crystal	symmetry	case	functional	result
LiTi(HAsO4)(AsO4)	Pc	element: O	r²SCAN+U, harmonic	RMS displacement of O along one axis at 298 K (r2SCAN+U) 0.111 Å
Mn3Fe2Ge3O12	Ia-3d	-	harmonic phonons (r²SCAN+U, with PBEsol+U's Born charges)	RMS displacement of O along one axis at 298 K (r2SCAN+U) 0.09 Å; O-projected average phonon frequency ω_avg (r²SCAN+U) 445 cm⁻¹